Simulation summary

Crystal; Space group; Functional; Result
SrO; P63/mmc; r2SCAN; "elongation of the Wulff shape 1.23; flatness of the equilibrium crystal habit 1; fraction of the Wulff shape covered by the predominant {hkl} family 46 %; surface energy weighted by Wulff facet area fractions 0.95 J/m²; energy of formation of a 5 nm nanocrystal -2.797 eV/atom; sphericity of the equilibrium crystal shape 0.93"
C40 MoSi2; -; r2SCAN+rVV10; "elongation of the Wulff shape 1; flatness of the equilibrium crystal habit 1; fraction of the Wulff shape covered by the predominant {hkl} family 46 %; surface energy weighted by Wulff facet area fractions 2.41 J/m²; energy of formation of a 5 nm nanocrystal -0.219 eV/atom; sphericity of the equilibrium crystal shape 0.97"
II-Nb2Ni4O9; -; r2SCAN+U; "elongation of the Wulff shape 1.17; flatness of the equilibrium crystal habit 1.04; fraction of the Wulff shape covered by the predominant {hkl} family 30 %; surface energy weighted by Wulff facet area fractions 1.31 J/m²; energy of formation of a 5 nm nanocrystal -1.960 eV/atom; sphericity of the equilibrium crystal shape 0.94"
Hg4Te2SeS; I-42m; r2SCAN+rVV10; "elongation of the Wulff shape 1; flatness of the equilibrium crystal habit 1.19; fraction of the Wulff shape covered by the predominant {hkl} family 56 %; surface energy weighted by Wulff facet area fractions 0.26 J/m²; energy of formation of a 5 nm nanocrystal -0.101 eV/atom; sphericity of the equilibrium crystal shape 0.92"
BiSnW12Ta9; I4/mmm; r2SCAN; "elongation of the Wulff shape 1; flatness of the equilibrium crystal habit 44.10; fraction of the Wulff shape covered by the predominant {hkl} family 96 %; sphericity of the equilibrium crystal shape 0.19"
K2(HCO3)F·H2O; P21/m; r2SCAN+rVV10; "elongation of the Wulff shape 1.03; flatness of the equilibrium crystal habit 1.41; fraction of the Wulff shape covered by the predominant {hkl} family 41 %; surface energy weighted by Wulff facet area fractions 0.33 J/m²; energy of formation of a 5 nm nanocrystal -1.711 eV/atom; sphericity of the equilibrium crystal shape 0.89"
ScInTe2; R-3m; r2SCAN+rVV10; "elongation of the Wulff shape 1; flatness of the equilibrium crystal habit 1.56; fraction of the Wulff shape covered by the predominant {hkl} family 41 %; surface energy weighted by Wulff facet area fractions 0.39 J/m²; energy of formation of a 5 nm nanocrystal -0.890 eV/atom; sphericity of the equilibrium crystal shape 0.89"
Sc4AsS4; I4/m; r2SCAN; "elongation of the Wulff shape 1; flatness of the equilibrium crystal habit 1.36; fraction of the Wulff shape covered by the predominant {hkl} family 57 %; surface energy weighted by Wulff facet area fractions 0.62 J/m²; energy of formation of a 5 nm nanocrystal -1.892 eV/atom; sphericity of the equilibrium crystal shape 0.82"